Simulation summary

RPBE on rescaled r2SCAN geometries predicts that IrAl3 (space group P63/mmc) (remark: not checked against measurements) has a ballistic conductance per cross-sectional area of the bulk crystal for [1-210] transport at 300 K of 0.259 ×10¹⁵ S/m².